First-principles data

1. CrGe2F6 (P-1, triclinic): LDA+U maximum atom-resolved spin moment 3.122 Bohr magnetons
2. Ca2Ta2O7 (Fd-3m), Si substituting for O (next to 4 Ca), 1 in 28: HSE06 (remark: doubtful: two programs disagree under PBEsol) maximum atom-resolved spin moment 0.858 Bohr magnetons
3. PtMnS2O8 (C2/m, monoclinic): LDA+U maximum atom-resolved spin moment 4.712 Bohr magnetons
4. Fe5O8 (C2/m), (110) surface, 4.8 Å film: HISS maximum atom-resolved spin moment 4.191 Bohr magnetons